DFT results

We ran SG4 on the neutral carbon vacancy (site 1 of 4) in Hf<sub>2</sub>Ti<sub>6</sub>C<sub>5</sub> (No. 8) (26-atom simulation cell, with respect to the elemental phases) (remark: doubtful: it includes the strain energy of another functional's geometry) and found that its formation energy is 3.0 eV.